Calculated properties

Crystal  Symmetry  System  Functional  Remark  Result
BaPb  Cmcm  +0.8% biaxial strain in the (001) plane  DFT-PBEsol  -  longest distance from Pb to its first shell of neighbours 3.104 Å; strain normal to the (001) plane -0.515 %
In5P3As2  I-4m2  -  DFT-PBE  -  lowest optical phonon at the zone centre (negative if imaginary) 43.32 cm⁻¹
Ba2LiScO4  P4/mmm  -1% biaxial strain in the (001) plane  rigid-ion Morse (force field)  -  volume 17.9 Å³ per atom
RuCo2NiSi8  Cm  -  DFT-PBEsol  -  density of states within about 0.4 eV of the Fermi level 0.347 states/eV per atom
Pb2ZrNbO6  R3m  -  LAK  -  density of states within about 0.2 eV of the Fermi level 0.405 states/eV per atom
Ga3Sb3N4As2  Cm  -  DFT-PBE  -  theoretical band gap 0.00 eV
MnFe3  C2/m  +1.5% uniaxial strain along [100], other dimensions held  TPSS  -  density of states within about 0.2 eV of the Fermi level 1.656 states/eV per atom; mean Fermi velocity 2.887 10⁵ m/s
SnGeO4  F-43m  -  DFT-PBE  -  density 2.787 g/cm³; mean distance to the nearest neighbour 1.779 Å; lattice constant a 8.474 Å; mean distance from the Sn site to its 4 nearest neighbours 1.918 Å
CoRuNiSi6  P3m1  -  DFT-PBEsol  -  density of states within about 0.2 eV of the Fermi level 0.347 states/eV per atom
Li3CaMnN3  R-3  -  DFT-PBE  -  mean electron effective mass 1.60 electron masses
WMo7  P2/m  +2.4% shear strain between [001] and [010]  DFT-PBEsol  -  mean distance to the nearest neighbour 2.683 Å; shortest distance from Mo to its first shell of neighbours 2.679 Å; longest distance from Mo to its first shell of neighbours 2.742 Å
colquiriite-type LiCaCrF6  -  spins ferromagnetic  DFT-PBE  doubtful: it includes the strain energy of another functional's geometry  formation energy -3.16 eV per atom